Relaxed structures from a DFT study of the reaction H* → H(g) (desorption of a radical) at a surface N atom on H-covered InN(000-1)

They can include metastable forms and reference structures, such as a clean host or a free molecule. Learned potentials proposed many of the starting structures, and made any amorphous part.

A slab (H27In48N51), relaxed in r2SCAN+rVV10 with the first 45 atoms held:
126
Lattice="12.2549 0 0 -6.1275 10.6131 0 0 0 25" pbc="T T F"
H 3.659 0.852 6
H 9.687 2.743 6
H -1.092 3.481 6
H -2.468 4.389 6
H 3.56 6.281 6
H 5.036 7.019 6
H 3.659 7.927 6
H -2.567 9.818 6
H -1.092 10.556 6
N 4.085 0 6.337
N -2.042 3.538 6.337
N 4.085 7.075 6.337
H 10.213 0 6.707
H 1.021 1.769 6.707
H 7.149 1.769 6.707
H 4.085 3.538 6.707
H 1.021 5.307 6.707
H 7.149 5.307 6.707
H -2.043 7.075 6.707
H -5.106 8.844 6.707
H 1.021 8.844 6.707
In 4.085 0 8.457
In 10.213 0 8.457
In 1.021 1.769 8.457
In 7.149 1.769 8.457
In -2.042 3.538 8.457
In 4.085 3.538 8.457
In 1.021 5.307 8.457
In 7.149 5.307 8.457
In -2.043 7.075 8.457
In 4.085 7.075 8.457
In -5.106 8.844 8.457
In 1.021 8.844 8.457
N 2.042 0 9.145
N 8.17 0 9.145
N -1.021 1.769 9.145
N 5.106 1.769 9.145
N 2.042 3.538 9.145
N 8.17 3.538 9.145
N -1.021 5.307 9.145
N 5.106 5.307 9.145
N -4.085 7.075 9.145
N 2.042 7.075 9.145
N -1.021 8.844 9.145
N 5.106 8.844 9.145
In 2.05 0 11.307
In 8.17 0 11.29
In -1.025 1.776 11.307
In 5.103 1.762 11.307
In 2.043 3.538 11.29
In 8.178 3.538 11.307
In -1.025 5.3 11.307
In 5.103 5.313 11.307
In -4.085 7.076 11.29
In 2.05 7.076 11.307
In 5.103 8.838 11.307
In -1.025 8.851 11.307
N 4.085 0 12.025
N 10.214 0 12
N 1.021 1.768 12
N 7.148 1.77 12
N -2.042 3.538 12.025
N 4.086 3.538 12
N 1.021 5.308 12
N 7.148 5.306 12
N -2.041 7.076 12
N 4.085 7.076 12.025
N -5.107 8.845 12
N 1.021 8.844 12
In 4.085 0 14.188
In 10.224 0 14.152
In 1.016 1.759 14.152
In 7.143 1.779 14.152
In -2.042 3.538 14.188
In 4.096 3.538 14.152
In 1.016 5.316 14.152
In 7.143 5.297 14.152
In -2.031 7.076 14.152
In 4.085 7.076 14.188
In 1.016 8.835 14.152
In -5.112 8.854 14.152
N 2.032 0 14.873
N 8.17 0 14.862
N -1.016 1.76 14.873
N 5.111 1.778 14.873
N 2.043 3.538 14.862
N 8.16 3.538 14.873
N -1.016 5.315 14.873
N 5.111 5.298 14.873
N -4.085 7.076 14.862
N 2.032 7.075 14.873
N -1.016 8.835 14.873
N 5.111 8.853 14.873
In 2.122 0 17.039
In 8.17 0 16.991
In 5.066 1.7 17.039
In -1.061 1.838 17.039
In 2.043 3.538 16.991
In 8.25 3.538 17.039
In -1.061 5.238 17.039
In 5.067 5.376 17.038
In -4.085 7.076 16.991
In 2.122 7.075 17.039
In 5.066 8.775 17.039
In -1.061 8.914 17.039
N 4.085 0 17.747
N 10.217 0 17.667
N 1.019 1.765 17.666
N 7.147 1.773 17.666
N -2.042 3.538 17.747
N 4.09 3.538 17.666
N 1.019 5.311 17.666
N 7.146 5.303 17.666
N -2.038 7.076 17.666
N 4.085 7.075 17.747
N -5.108 8.849 17.666
N 1.019 8.84 17.666
H 10.197 0 18.688
H 1.029 1.782 18.688
H 7.157 1.756 18.688
H 4.07 3.538 18.688
H 1.029 5.294 18.688
H 7.156 5.32 18.688
H -2.057 7.075 18.688
H -5.098 8.831 18.688
H 1.029 8.858 18.688

A slab (H26In48N51, net moment 1 μB), relaxed in r2SCAN+rVV10 with the first 45 atoms held:
125
Lattice="12.2549 0 0 -6.1275 10.6131 0 0 0 25" pbc="T T F"
H 3.659 0.852 6
H 9.687 2.743 6
H -1.092 3.481 6
H -2.468 4.389 6
H 3.56 6.281 6
H 5.036 7.019 6
H 3.659 7.927 6
H -2.567 9.818 6
H -1.092 10.556 6
N 4.085 0 6.337
N -2.042 3.538 6.337
N 4.085 7.075 6.337
H 10.213 0 6.707
H 1.021 1.769 6.707
H 7.149 1.769 6.707
H 4.085 3.538 6.707
H 1.021 5.307 6.707
H 7.149 5.307 6.707
H -2.043 7.075 6.707
H -5.106 8.844 6.707
H 1.021 8.844 6.707
In 4.085 0 8.457
In 10.213 0 8.457
In 1.021 1.769 8.457
In 7.149 1.769 8.457
In -2.042 3.538 8.457
In 4.085 3.538 8.457
In 1.021 5.307 8.457
In 7.149 5.307 8.457
In -2.043 7.075 8.457
In 4.085 7.075 8.457
In -5.106 8.844 8.457
In 1.021 8.844 8.457
N 2.042 0 9.145
N 8.17 0 9.145
N -1.021 1.769 9.145
N 5.106 1.769 9.145
N 2.042 3.538 9.145
N 8.17 3.538 9.145
N -1.021 5.307 9.145
N 5.106 5.307 9.145
N -4.085 7.075 9.145
N 2.042 7.075 9.145
N -1.021 8.844 9.145
N 5.106 8.844 9.145
In 2.05 0 11.306
In 8.17 0 11.289
In -1.026 1.776 11.306
In 5.101 1.765 11.31
In 2.046 3.538 11.293
In 8.178 3.538 11.307
In -1.026 5.3 11.306
In 5.101 5.311 11.31
In -4.085 7.076 11.289
In 2.05 7.076 11.306
In 5.103 8.838 11.306
In -1.024 8.85 11.306
N 4.085 0 12.024
N 10.213 0 11.999
N 1.02 1.767 11.996
N 7.149 1.77 11.999
N -2.043 3.538 12.026
N 4.086 3.538 12.013
N 1.02 5.309 11.996
N 7.149 5.306 11.999
N -2.042 7.076 11.999
N 4.085 7.076 12.024
N -5.106 8.845 12
N 1.021 8.844 12
In 1.012 1.755 14.147
In 1.012 5.321 14.147
In 10.224 0.001 14.15
In 7.148 1.778 14.151
In -2.042 3.538 14.189
In 4.096 3.538 14.175
In 7.148 5.298 14.151
In -2.031 7.075 14.15
In 4.084 7.081 14.185
In 1.017 8.835 14.152
In -5.111 8.853 14.152
In -2.044 10.608 14.185
N 2.028 3.538 14.848
N 2.033 0 14.874
N 8.172 -0.001 14.863
N 5.117 1.766 14.87
N 11.238 1.759 14.874
N 8.16 3.538 14.875
N -1.017 5.316 14.874
N 5.117 5.309 14.87
N -4.083 7.077 14.863
N 2.033 7.075 14.874
N -1.015 8.833 14.872
N 5.113 8.856 14.872
In 2.126 0.003 17.04
In 5.081 1.671 17.049
In 11.192 1.839 17.04
In 2.021 3.538 16.986
In 8.246 3.538 17.041
In -1.063 5.237 17.04
In 5.081 5.404 17.049
In -4.078 7.08 16.992
In 2.126 7.072 17.04
In 5.073 8.785 17.038
In -1.055 8.904 17.038
In 2.049 10.609 16.992
N 4.102 3.538 17.439
N 10.221 0.003 17.67
N 1.016 1.762 17.669
N 7.157 1.767 17.672
N 10.211 3.538 17.745
N 1.016 5.314 17.669
N 7.157 5.309 17.672
N -2.034 7.073 17.67
N 1.024 8.837 17.666
N -5.104 8.852 17.666
N 4.087 7.093 17.752
N -2.04 10.596 17.752
H 10.2 0.001 18.691
H 1.029 1.783 18.69
H 7.168 1.751 18.693
H 1.029 5.293 18.69
H 7.168 5.325 18.694
H -2.055 7.075 18.691
H -5.095 8.835 18.687
H 1.033 8.854 18.687
